At the r²SCAN+rVV10 level, amorphous Ta43Zr38Ti19 oxide (remark: a learned potential made the glass) shows a harmonic heat capacity at 100 K of 0.152 J g⁻¹ K⁻¹, a harmonic heat capacity at 150 K of 0.232 J g⁻¹ K⁻¹, a harmonic heat capacity at 200 K of 0.295 J g⁻¹ K⁻¹, a harmonic heat capacity at 250 K of 0.343 J g⁻¹ K⁻¹, a harmonic heat capacity at 300 K of 0.378 J g⁻¹ K⁻¹ and a harmonic heat capacity at 400 K of 0.424 J g⁻¹ K⁻¹. According to r²SCAN+rVV10, amorphous Al50B45Zr5 oxide (remark: a learned potential made the glass) has a harmonic heat capacity at 100 K of 0.253 J g⁻¹ K⁻¹, a harmonic heat capacity at 150 K of 0.415 J g⁻¹ K⁻¹, a harmonic heat capacity at 200 K of 0.558 J g⁻¹ K⁻¹, a harmonic heat capacity at 250 K of 0.679 J g⁻¹ K⁻¹, a harmonic heat capacity at 300 K of 0.779 J g⁻¹ K⁻¹ and a harmonic heat capacity at 400 K of 0.930 J g⁻¹ K⁻¹. At the r²SCAN+rVV10 level, amorphous Ge13Si18Te22Se47 (remark: a learned potential made the glass) shows a harmonic heat capacity at 100 K of 0.203 J g⁻¹ K⁻¹, a harmonic heat capacity at 150 K of 0.243 J g⁻¹ K⁻¹, a harmonic heat capacity at 200 K of 0.266 J g⁻¹ K⁻¹, a harmonic heat capacity at 250 K of 0.280 J g⁻¹ K⁻¹, a harmonic heat capacity at 300 K of 0.289 J g⁻¹ K⁻¹ and a harmonic heat capacity at 400 K of 0.298 J g⁻¹ K⁻¹. According to DFT-r2SCAN, amorphous Fe75Zr5B20 (remark: a learned potential made the glass) has a harmonic heat capacity at 500 K of 0.484 J g⁻¹ K⁻¹ and a harmonic heat capacity at 600 K of 0.492 J g⁻¹ K⁻¹.